First-principles data

Within DFT-PBEsol, Pt₂CdAl (space group P4/mmm) is found to have a volume per atom of 15.4 A^3/atom.
TiAuZnIn (space group F-43m) was studied in r²SCAN+rVV10, where its volume per atom equals 17.3 A^3/atom.